First-principles data

When lone Li atom on a substrate-free h-BN monolayer with a four-atom hole left by taking out one B and its three nearest neighbours is calculated with r2SCAN+rVV10 (remark: not checked against measurements; the atom falls into the opening, which then holds it; leaving the opening costs more), the through-sheet diffusion barrier from where the atom lands is 0.00 eV.

When one Sb atom on free-standing monolayer 1H-WSe2 with a vacancy of one W and all its six Se neighbours is calculated with r2SCAN+rVV10 (remark: not checked against measurements; the empty opening is metastable; the atom falls into the opening, which then holds it; leaving the opening costs more), the through-sheet diffusion barrier from where the atom lands is 0.00 eV.

We ran RPBE on r2SCAN+rVV10 geometries on Ag (single atom) / free-standing pristine 1L 1T-ZrS2 (remark: not checked against measurements; may not be converged) and found that its through-sheet diffusion barrier from where the atom lands is 2.80 eV.

We ran RPBE on r2SCAN+rVV10 geometries on one Mg atom on free-standing pristine monolayer InSe (remark: not checked against measurements; may not be converged; a trap on the path costs more to leave) and found that its through-sheet diffusion barrier from where the atom lands is 1.10 eV.

When one Sr atom on a free-standing pristine WS2 monolayer with the trigonal prismatic 1H structure is calculated with rev-vdW-DF2 on r2SCAN+rVV10 geometries (remark: not checked against measurements; assumes that the spin changes freely), the through-sheet diffusion barrier from where the atom lands is 7.84 eV.

We ran rev-vdW-DF2 on r2SCAN+rVV10 geometries on one V atom on free-standing monolayer 1H-MoS2 with one Mo vacancy (remark: not checked against measurements; a trap on the path costs more to leave; leaving the opening costs more; this method shows no barrier at that structure) and found that its through-sheet diffusion barrier from where the atom lands is -0.02 eV.

We ran RPBE on r2SCAN+rVV10 geometries on one Ti atom on free-standing monolayer 1H-WS2 with one S vacancy in the upper face (remark: not checked against measurements) and found that its through-sheet diffusion barrier from above, starting at the landing site is 4.86 eV and its activation energy for passing through the sheet from below, starting from the landing site is 2.46 eV.

We ran RPBE on r2SCAN+rVV10 geometries on single Zn atom on free-standing graphene with a C monovacancy whose 3 edge atoms are substituted by N (remark: not checked against measurements; leaving the opening costs more) and found that its through-sheet diffusion barrier from where the atom lands is 1.61 eV.

When Ir adatom on free-standing graphene with a divacancy having 4 edge C atoms substituted by O is calculated with RPBE on r2SCAN+rVV10 geometries (remark: not checked against measurements; a trap on the path costs more to leave), the through-sheet diffusion barrier from where the atom lands is 0.69 eV.

We ran r2SCAN+rVV10 on Ti adatom on free-standing h-BN monolayer containing a four-atom nanopore (one N and its three nearest neighbours) with one H attached to each of its 6 rim atoms (remark: not checked against measurements) and found that its through-sheet diffusion barrier from where the atom lands is 1.06 eV.

We ran RPBE on r2SCAN+rVV10 geometries on one Co atom on free-standing pristine monolayer 1H-MoSe2 (remark: not checked against measurements) and found that its through-sheet diffusion barrier from where the atom lands is 0.81 eV.

We ran HSE06+rVV10 on r2SCAN+rVV10 geometries on K adatom on a free-standing 1T-PtS2 monolayer containing a single top-layer S vacancy (remark: not checked against measurements) and found that its through-sheet diffusion barrier from above, starting at the landing site is 5.16 eV and its activation energy for passing through the sheet from below, starting from the landing site is 5.03 eV.